DFT results

## La5RhSe4 in No. 139
r²SCAN+rVV10 results
ΔH_f: -1.94 eV atom⁻¹